rhombohedral Re$_2$NiEu$_4$O$_{12}$ [R3m] was studied in r2SCAN+U, where its magnetization equals 1.48 T and its DOS spin polarization at E$_F$ equals 100 %.
orthorhombic CuSr$_2$Ba [Pnna] was studied in r2SCAN, where its magnetization equals 0.010 T and its DOS spin polarization at E$_F$ equals -4 %.
Within r2SCAN, tetragonal AgMg$_2$La$_3$ [P4/mmm] is found to have a magnetization of 0.016 T and a DOS spin polarization at E$_F$ of 25 %.
Within r2SCAN, monoclinic HgCu$_2$F$_4$ [C2/c] is found to have a magnetization of 0.19 T and a DOS spin polarization at E$_F$ of -89 %.
orthorhombic Fe$_5$B$_6$ [Cmmm] was studied in r2SCAN, where its magnetization equals 1.22 T and its DOS spin polarization at E$_F$ equals -44 %.
Within r2SCAN, orthorhombic Ga$_2$PtSc$_6$ [Immm] is found to have a magnetization of 0.037 T and a DOS spin polarization at E$_F$ of -9 %.
Within r2SCAN, orthorhombic Sc$_4$GeSe$_2$ [Cmcm] is found to have a magnetization of 0.044 T and a DOS spin polarization at E$_F$ of 10 %.
Sc5ZrCo6 [Cmmm] was studied in r2SCAN, where its magnetization equals 0.13 T and its DOS spin polarization at E$_F$ equals 30 %.
Within r2SCAN, orthorhombic Ga$_5$Ir$_6$Co [Immm] is found to have a magnetization of 0.18 T and a DOS spin polarization at E$_F$ of 15 %.
rhombohedral FeZnCa$_2$O$_6$ [R-3] was studied in r2SCAN+U, where its magnetization equals 0.22 T and its DOS spin polarization at E$_F$ equals 96 %.
Within r2SCAN, trigonal HgCu$_2$Cs$_3$F$_9$ [P-3m1] is found to have a magnetization of 0.097 T and a DOS spin polarization at E$_F$ of -100 %.
rhombohedral NpNa$_2$KCl$_6$ [R3] was studied in r2SCAN+rVV10, where its magnetization equals 0.17 T.
CeCr(BO3)2 [R-3] was studied in r2SCAN+U, where its magnetization equals 0.43 T.
Within r2SCAN+U, Ca5Pb9MnSi9O33 [P-6] is found to have a magnetization of 0.069 T.
Within r2SCAN, hexagonal Ag$_3$F$_4$ [P6$_3$/m] is found to have a magnetization of 0.11 T and a DOS spin polarization at E$_F$ of -97 %.
Within r2SCAN, tetragonal Mo$_2$AmNaO$_8$ [I-4] is found to have a magnetization of 0.44 T.
orthorhombic AlCrGe [F222] was studied in r2SCAN, where its magnetization equals 0.14 T and its DOS spin polarization at E$_F$ equals 34 %. In the lab, AlCrGe (TiSi2 type, orthorhombic, Fddd) shows a saturation moment per atom of 0.138 μB (5 K, Arrott plot).
monoclinic Ga$_7$V$_6$ [Cm] was studied in r2SCAN, where its magnetization equals 0.041 T and its DOS spin polarization at E$_F$ equals -15 %.
Within r2SCAN, hexagonal Cr$_4$GeC$_2$As [P-6m2] is found to have a magnetization of 0.012 T and a DOS spin polarization at E$_F$ of 32 %.
Within r2SCAN, SrPa9O20 [P-1] is found to have a magnetization of 0.20 T and a DOS spin polarization at E$_F$ of 100 %.
Within r2SCAN+U+rVV10, Cs2VIBr5 [I4mm] is found to have a magnetization of 0.038 T.
Within r2SCAN, monoclinic ThLaBa$_2$O$_6$ [P2$_1$/c] is found to have a magnetization of 0.063 T and a DOS spin polarization at E$_F$ of -100 %.
Within r2SCAN+U, triclinic CuMn$_7$P$_{12}$O$_{48}$ [P1] is found to have a magnetization of 0.060 T and a DOS spin polarization at E$_F$ of 79 %.
Within r2SCAN, cubic Ni$_7$Mg [Fm-3m] is found to have a magnetization of 0.54 T and a DOS spin polarization at E$_F$ of -64 %.